Simulation summary

* MgCp2 adsorbed on hydroxylated β-Ga2O3(010), with 5.8 terminal OH and 5.8 bridging OH per nm², adsorbed without dissociation, 0.73/nm²: HSE06-D3//r²SCAN+rVV10 (remark: not checked against measurements; partly dissociated, with a bond stretched by over 18%) energy of adsorption, negative when adsorption is favorable -1.80 eV
* Ni(iPr-dad)2 adsorbed on Al-terminated NiAl(100), iPr-dad: 1,4-diisopropyl-1,4-diazabutadiene: r²SCAN+rVV10//rev-vdW-DF2 (remark: the same calculation in rev-vdW-DF2 missed its lab check) E_ad (negative = bound) -3.55 eV, formation energy taking Ni(s), CH4(g), NH3(g) and H2(g) as the reference states 14.33 eV